| compound | space group | system | functional | remark | result | observed |
|---|---|---|---|---|---|---|
| Ra₃Dy₄O₉ | R32 | gap: HSE06, wavelength: 589, thickness: 500 | an independent-particle absorption spectrum (PBE, shifted to HSE06's gap) | 4f levels left out | calculated height of the onset of absorption above the band gap 0.17 eV; spread of the onset of absorption between polarisations 0.27 eV; absorption coefficient at 589 nm 0.00 per μm; limiting solar efficiency of a film 500 nm thick 0.0 %; refractive index at 589 nm 2.05; birefringence at 589 nm 0.057 | - |
| MoTeSe | P-6m2 | gap: HSE06, wavelength: 589, thickness: 500 | an independent-particle absorption spectrum (r2SCAN+rVV10, shifted to HSE06's gap) | - | calculated height of the onset of absorption above the band gap 0.70 eV; spread of the onset of absorption between polarisations 0.26 eV; absorption coefficient at 589 nm 19.24 per μm; limiting solar efficiency of a film 500 nm thick 15.0 %; refractive index at 589 nm 4.42; birefringence at 589 nm 0.748 | - |
| TaI₃Br | Cm | gap: HSE06, wavelength: 589, thickness: 500 | an independent-particle absorption spectrum (r2SCAN+rVV10, shifted to HSE06's gap) | - | calculated height of the onset of absorption above the band gap 0.23 eV; refractive index at 589 nm 3.18; birefringence at 589 nm 0.582 | - |
| monoclinic Dy₂O₃ | - | gap: HSE06, wavelength: 589, thickness: 500 | an independent-particle absorption spectrum (PBE, shifted to HSE06's gap) | 4f levels left out | calculated height of the onset of absorption above the band gap 0.24 eV; spread of the onset of absorption between polarisations 0.26 eV; absorption coefficient at 589 nm 0.00 per μm; limiting solar efficiency of a film 500 nm thick 0.0 %; refractive index at 589 nm 2.04; birefringence at 589 nm 0.042 | refractive index = 2.035 (B, at 589 nm) |